Simulation summary

Task: estimate the r2SCAN+rVV10 shifted to the HSE06 gap result for C7H8CuIN2O2 (P-1).
Answer: refractive index at long wavelengths 1.91, electronic permittivity 3.64, refractive index at 589 nm 2.01, birefringence at long wavelengths 0.308, birefringence at 589 nm 0.400 and onset of direct absorption at 1 per μm 2.55 eV

Q: What does r2SCAN+rVV10 shifted to the HSE06 gap give for C₄H₁₂O₆P₂ (P-1)?
A: The refractive index at long wavelengths is 1.56, the electronic permittivity is 2.43, the refractive index at 589 nm is 1.57, the birefringence at long wavelengths is 0.037, the birefringence at 589 nm is 0.039 and the Abbe number is 77.

Q: What does r2SCAN+U shifted to the HSE06 gap give for CrNiO₄ (Cmcm)?
A: The refractive index at long wavelengths is 2.32, the electronic permittivity is 5.40, the refractive index at 589 nm is 2.47, the birefringence at long wavelengths is 0.045, the birefringence at 589 nm is 0.074 and the Abbe number is 11.

Q: What does r2SCAN+rVV10 shifted to the HSE06 gap give for ScSeI (Pmmn)?
A: The refractive index at long wavelengths is 2.49, the electronic permittivity is 6.19, the refractive index at 589 nm is 2.76, the birefringence at long wavelengths is 0.153, the birefringence at 589 nm is 0.255 and the onset of direct absorption at 1 per μm is 2.59 eV.

Q: What does r2SCAN+rVV10 shifted to the HSE06 gap give for C3H6N8 (P-1)?
A: The refractive index at long wavelengths is 1.80, the electronic permittivity is 3.23, the refractive index at 589 nm is 1.83, the birefringence at long wavelengths is 0.427, the birefringence at 589 nm is 0.462 and the Abbe number is 33.

Q: What does r2SCAN+rVV10 shifted to the HSE06 gap give for Ge₂TeI₂ (R-3m)?
A: The refractive index at long wavelengths is 3.81, the electronic permittivity is 14.5, the refractive index at 589 nm is 5.10, the birefringence at long wavelengths is 0.333, the birefringence at 589 nm is 0.743 and the onset of direct absorption at 1 per μm is 1.65 eV.

Task: estimate the r2SCAN+rVV10 shifted to the HSE06 gap result for SbF₃ (C2/m).
Answer: refractive index at long wavelengths 1.68, electronic permittivity 2.84, refractive index at 589 nm 1.71, birefringence at long wavelengths 0.107, birefringence at 589 nm 0.117 and Abbe number 39
Experiment gives SbF3 (Ama2) a refractive index of 1.574 (at 589 nm, least principal value).

Q: What does r2SCAN+rVV10 shifted to the HSE06 gap give for BaCaMgP2 (Cmc21)?
A: The refractive index at long wavelengths is 2.73, the electronic permittivity is 7.47, the refractive index at 589 nm is 3.18, the birefringence at long wavelengths is 0.058, the birefringence at 589 nm is 0.114 and the onset of direct absorption at 1 per μm is 2.01 eV.

Q: What does r2SCAN+rVV10 shifted to the HSE06 gap give for Cl₃AsF₆ (P2₁/c)?
A: The refractive index at long wavelengths is 1.64, the electronic permittivity is 2.70, the refractive index at 589 nm is 1.68, the birefringence at long wavelengths is 0.233, the birefringence at 589 nm is 0.261 and the Abbe number is 28.

Task: estimate the r2SCAN+rVV10 shifted to the HSE06 gap result for C₂₆H₃₄Br₂N₂ (P-1).
Answer: refractive index at long wavelengths 1.71, electronic permittivity 2.92, refractive index at 589 nm 1.74, birefringence at long wavelengths 0.241, birefringence at 589 nm 0.268 and Abbe number 34

Task: estimate the r2SCAN+rVV10 shifted to the HSE06 gap result for NpGaIn₂Br₆ (R3).
Answer: refractive index at long wavelengths 2.02, electronic permittivity 4.10, refractive index at 589 nm 2.10, birefringence at long wavelengths 0.033, birefringence at 589 nm 0.033 and Abbe number 20

Task: estimate the r2SCAN shifted to the HSE06 gap + spin-orbit coupling result for ordered Mg₀.₂Zn₀.₈Te (P3m1).
Answer: refractive index at long wavelengths 2.62, electronic permittivity 6.87, refractive index at 589 nm 2.89, birefringence at long wavelengths 0.010, birefringence at 589 nm 0.001 and onset of direct absorption at 1 per μm 2.21 eV

Task: estimate the r2SCAN shifted to the HSE06 gap result for Sn₃FeSe (Pm-3m).
Answer: refractive index at long wavelengths 4.08, electronic permittivity 16.6, refractive index at 589 nm 5.31, onset of direct absorption at 1 per μm 1.38 eV, theoretical onset above band gap 0.52 eV and onset of direct absorption at 10 per μm 2.26 eV

Q: What does r2SCAN+rVV10 shifted to the HSE06 gap give for rock-salt KCl (Fm-3m)?
A: The refractive index at long wavelengths is 1.54, the electronic permittivity is 2.38, the refractive index at 589 nm is 1.56, the Abbe number is 51, the onset of direct absorption at 1 per μm is 6.61 eV and the theoretical onset above band gap is 0.01 eV.
Experimentally, it has a refractive index of 1.4904 (at 589 nm, 293 K, relative to air) and an electronic permittivity of 2.17 (rocksalt, long-wavelength electronic).

Task: estimate the r2SCAN shifted to the HSE06 gap + spin-orbit coupling result for PbAl(OH)2F3 (P-1).
Answer: refractive index at long wavelengths 1.71, electronic permittivity 2.94, refractive index at 589 nm 1.74, birefringence at long wavelengths 0.022, birefringence at 589 nm 0.026 and Abbe number 39
Experiment gives it a refractive index of 1.629 (artroeite, single crystal, at 589 nm, least principal value).

Q: What does r2SCAN+rVV10 shifted to the HSE06 gap give for C22H30N12O8Zn (P-1)?
A: The refractive index at long wavelengths is 1.74, the electronic permittivity is 3.01, the refractive index at 589 nm is 1.77, the birefringence at long wavelengths is 0.295, the birefringence at 589 nm is 0.320 and the Abbe number is 26.

Task: estimate the r2SCAN shifted to the HSE06 gap result for Rh₂PdNa₂Se₆ (C2/m).
Answer: refractive index at long wavelengths 3.59, electronic permittivity 12.9, refractive index at 589 nm 3.37, birefringence at long wavelengths 0.910, birefringence at 589 nm 1.648 and onset of direct absorption at 1 per μm 1.33 eV

Q: What does r2SCAN+rVV10 shifted to the HSE06 gap give for GaLaBa₂Se₅ (Cmc2₁)?
A: The refractive index at long wavelengths is 2.44, the electronic permittivity is 5.94, the refractive index at 589 nm is 2.66, the birefringence at long wavelengths is 0.072, the birefringence at 589 nm is 0.149 and the onset of direct absorption at 1 per μm is 1.93 eV.

Task: estimate the r2SCAN+rVV10 shifted to the HSE06 gap result for CuBa₂O₂Br (R-3m).
Answer: refractive index at long wavelengths 1.86, electronic permittivity 3.47, refractive index at 589 nm 1.91, birefringence at long wavelengths 0.060, birefringence at 589 nm 0.076 and Abbe number 22

Task: estimate the r2SCAN shifted to the HSE06 gap result for IrRuBa₃LiO₉ (P6₃mc).
Answer: refractive index at long wavelengths 2.48, electronic permittivity 6.13, refractive index at 589 nm 3.24, birefringence at long wavelengths 0.323, birefringence at 589 nm 1.361 and onset of direct absorption at 1 per μm 1.80 eV

Q: What does r2SCAN shifted to the HSE06 gap give for PuLaLi₂O₂Se₂ (P4mm)?
A: The refractive index at long wavelengths is 2.18, the electronic permittivity is 4.76, the refractive index at 589 nm is 2.26, the birefringence at long wavelengths is 0.097, the birefringence at 589 nm is 0.130 and the onset of direct absorption at 1 per μm is 2.65 eV.

Q: What does r2SCAN+rVV10 shifted to the HSE06 gap give for ThRbCsCl₆ (P-31c)?
A: The refractive index at long wavelengths is 1.58, the electronic permittivity is 2.50, the refractive index at 589 nm is 1.60, the birefringence at long wavelengths is 0.018, the birefringence at 589 nm is 0.019 and the Abbe number is 46.

Task: estimate the r2SCAN+rVV10 shifted to the HSE06 gap result for ULi₆Se₆ (R-3m).
Answer: refractive index at long wavelengths 2.30, electronic permittivity 5.30, refractive index at 589 nm 2.71, birefringence at long wavelengths 0.006, birefringence at 589 nm 0.083 and onset of direct absorption at 1 per μm 1.97 eV

Q: What does r2SCAN shifted to the HSE06 gap give for NaCdP (Pnma)?
A: The refractive index at long wavelengths is 3.15, the electronic permittivity is 9.93, the refractive index at 589 nm is 3.60, the birefringence at long wavelengths is 0.252, the birefringence at 589 nm is 0.693 and the onset of direct absorption at 1 per μm is 0.98 eV.